Calculated properties

When fcc Zr is calculated with DFT (PBEsol) (remark: doubtful), the mean distance d_avg of the 12 nearest atoms from the Zr site is 3.158 Å.